{"compound": "Li2RuVO6", "space_group": "Pc, No. 7", "system": "(1 1 1) face", "method": "r2SCAN", "remark": "may be polar", "surface energy [J m⁻²]": 1.0}
{"compound": "ordered Hg0.5Zn0.5S", "space_group": "Pna21, No. 33", "system": "(1 0 0) face", "method": "r2SCAN+rVV10", "surface energy [J m⁻²]": 0.5}
{"compound": "LiZnCo4Mo2N8", "space_group": "P-42m, No. 111", "system": "(1 0 1) face", "method": "r2SCAN", "surface energy [J m⁻²]": 1.3}
{"compound": "corundum-type Rh2O3", "system": "(0001) face", "method": "r2SCAN", "surface energy [J m⁻²]": 1.6}
{"compound": "KNbSe2", "space_group": "R3m, No. 160", "system": "(11-20) face", "method": "r2SCAN+rVV10", "surface energy [J m⁻²]": 0.6}
{"compound": "Al3VO7", "space_group": "R3", "system": "(3-2-12) surface", "method": "r2SCAN", "remark": "may be polar", "surface energy [J m⁻²]": 1.4}
{"compound": "ice VIII (H2O)", "system": "(1 0 0) face", "expt.": "H2O (ice, P63/mmc): mean surface energy 0.106 J/m²", "method": "r2SCAN", "surface energy [J m⁻²]": 0.3}
{"compound": "PdS2O7", "space_group": "I4/m, No. 87", "system": "(1 0 1) face", "method": "r2SCAN+rVV10", "surface energy [J m⁻²]": 0.4}
{"compound": "BiTiOsO6", "space_group": "P21, No. 4", "system": "(1 1 0) face", "method": "r2SCAN", "remark": "may be polar", "surface energy [J m⁻²]": 0.9}
{"compound": "FePd6Ag", "space_group": "Fm-3m", "system": "(111) surface", "method": "r2SCAN", "surface energy [J m⁻²]": 1.4}
{"compound": "Co3NiAlSi3", "space_group": "P1", "system": "(231) surface, no spin", "method": "r2SCAN", "surface energy [J m⁻²]": 2.3}
{"compound": "Y2Rh3AuHg2", "space_group": "Pm", "system": "(10-1) surface", "method": "r2SCAN+rVV10", "surface energy [J m⁻²]": 1.5}
{"compound": "K2AgHgAsSe", "space_group": "P-3m1, No. 164", "system": "(11-20) face", "method": "r2SCAN+rVV10", "surface energy [J m⁻²]": 0.5}
{"compound": "YCuS2", "space_group": "P3m1, No. 156", "system": "(01-12) face", "method": "r2SCAN", "surface energy [J m⁻²]": 0.5}
{"compound": "GeSe2S", "space_group": "P-1, No. 2", "system": "(1 0 0) face", "method": "r2SCAN", "surface energy [J m⁻²]": 0.0}
{"compound": "HgTe", "space_group": "P-3m1", "system": "(0001) surface", "method": "r2SCAN+rVV10", "surface energy [J m⁻²]": 0.1}
{"compound": "Nb6BiSb", "space_group": "Pm-3, No. 200", "system": "(3 1 2) face", "method": "r2SCAN", "surface energy [J m⁻²]": 2.1}
{"compound": "FeTe2", "space_group": "Pnma, No. 62", "system": "(1 0 1) face, without spin polarization", "method": "r2SCAN+rVV10", "surface energy [J m⁻²]": 0.9}
{"compound": "BaHgSnTe4", "space_group": "P4/nbm, No. 125", "system": "(1 1 0) face", "method": "r2SCAN+rVV10", "surface energy [J m⁻²]": 0.4}
{"compound": "AgNiO3", "space_group": "R-3, No. 148", "system": "(11-23) face", "method": "r2SCAN", "surface energy [J m⁻²]": 1.1}
{"compound": "Zr3O", "space_group": "R-3m", "system": "(10-10) surface", "method": "r2SCAN", "surface energy [J m⁻²]": 1.7}
{"compound": "Na2MgSc2Te5", "space_group": "P3m1", "system": "(0001) surface", "method": "r2SCAN", "surface energy [J m⁻²]": 0.4}
{"compound": "Cs10CrAs14O4I2", "space_group": "P1", "system": "(1-10) surface, no spin", "method": "r2SCAN+rVV10", "surface energy [J m⁻²]": 0.2}
{"compound": "ordered Rb0.75Li0.25BF4", "space_group": "Pm, No. 6", "system": "(1 1 0) face", "method": "r2SCAN", "surface energy [J m⁻²]": 0.2}
{"compound": "ordered Cs2Hg0.5Cd0.5As0.5P0.5", "space_group": "R3m, No. 160", "system": "(10-14) face", "method": "r2SCAN", "surface energy [J m⁻²]": 0.2}
{"compound": "K2PrCl5", "space_group": "Pnma, No. 62", "system": "(2 1 1) face", "method": "r2SCAN+rVV10", "surface energy [J m⁻²]": 0.4}
{"compound": "TiNb2MoAs4", "space_group": "Pm", "system": "(10-1) surface", "method": "r2SCAN", "surface energy [J m⁻²]": 1.4}
{"compound": "Ir2FeGa", "space_group": "Fm-3m, No. 225", "system": "(1 1 0) face", "method": "r2SCAN", "surface energy [J m⁻²]": 1.9}
{"compound": "Cr3FeNiSiC", "space_group": "F-43m, No. 216", "system": "(1 0 0) face", "method": "r2SCAN", "surface energy [J m⁻²]": 2.6}
{"compound": "perovskite CaMnO3", "space_group": "Pnma, No. 62", "system": "(2 1 0) face", "method": "r2SCAN+U", "surface energy [J m⁻²]": 1.6}
{"compound": "L12 HfPt3", "space_group": "Pm-3m, No. 221", "system": "(2 2 1) face", "method": "r2SCAN", "surface energy [J m⁻²]": 2.2}
{"compound": "Lu2Ta3ReRu8OsSn5", "space_group": "P1, No. 1", "system": "(3 2 2) face", "method": "r2SCAN", "surface energy [J m⁻²]": 2.1}